{"compound": "interstitial C atom close to the interface between Al2O3 and 4H-SiC(0001)", "system": "4.0 Å deep in amorphous Al2O3, counted from interface 2 (C face (000-1) of 4H-SiC), coordinated by 1 Al and 2 O at charge +2, by 5 Al at charge -4", "method": "HSE06", "remark": "one site in one model; includes a wider rearrangement of the stack; not converged with the cell's size; this method missed its lab check; includes rebonding", "mass-weighted atomic displacement on charge capture or emission, ΔQ (+2/0) [amu^½ Å]": 18.2}
{"compound": "4H-SiC", "system": "pair made of Al incorporated on the Si sublattice and the H interstitial, Si(k) site, total magnetization 1 μ_B (q = -1) and 0 μ_B (q = -2)", "method": "HSE06", "remark": "one charge is never the lowest (negative U); the pair isn't bound at some charges", "mass-weighted structural difference ΔQ = (Σ mi ΔR_i²)^½ between charge states -1 and -2 [amu^½ Å]": 1.10, "maximum ionic displacement between the -1 and -2 charge states [Å]": 0.26}
{"compound": "diamond cubic Si", "space_group": "Fd-3m", "system": "pair made of Sn at a substitutional site and the Cl interstitial, overall spin moment 0 μB when the defect charge is +1, 1 μB when it is 0", "method": "DD-r²SCAN", "remark": "the pair isn't bound at some charges", "mass-weighted structural difference ΔQ = (Σ mi ΔR_i²)^½ between charge states +1 and 0 [amu^½ Å]": 1.49, "maximum ionic displacement between the +1 and 0 charge states [Å]": 0.20}
{"compound": "sapphire (Al2O3)", "system": "pair made of Y incorporated on the Al sublattice and the O vacancy, overall spin moment 1 μB when the defect charge is -1, 0 μB when it is -2", "method": "HSE06", "remark": "the spin is unsure", "mass-weighted structural difference ΔQ = (Σ mi ΔR_i²)^½ between charge states -1 and -2 [amu^½ Å]": 1.61, "maximum ionic displacement between the -1 and -2 charge states [Å]": 0.19}